First-principles data

Crystal; Symmetry; Case; Functional; Remark; Result
TaNb3Mo4; Pmmm; +1.6% uniaxial strain along [010]; PET-OMat-S (machine-learned potential); -; cell volume per atom 17.0 Å^3/atom
InZn2; R-3m; -; DFT-LDA; -; cell volume per atom 19.1 Å^3/atom
YAl2; P6/mmm; -; HSE06 hybrid DFT; doubtful; DOS near EF (about ±0.2 eV) 0.361 states/eV per atom
Nb2Pd; P4/nmm; -; HSE06 hybrid DFT; -; calculated energy band gap 0.00 eV
Rh5Ni; P4/mmm; +1% uniaxial strain along [001]; AM05; -; cell volume per atom 13.0 Å^3/atom
ZrNbN2; P4/mmm; -; WC; doubtful: it includes the strain energy of another functional's geometry; mixing energy relative to ZrN and NbN in the Fm-3m structure 18.43 meV/atom
La2AgPt5Al4; Cmmm; -; DFT (PBEsol); -; "vt (polycrystal) 2.559 km s⁻¹; elastic-constant Debye temperature TD 323.3 K"
MgScTa; I4mm; -; HSE06 hybrid DFT; -; "DOS near EF (about ±0.2 eV) 0.356 states/eV per atom; avg. Fermi velocity vF 3.188 10⁵ m/s"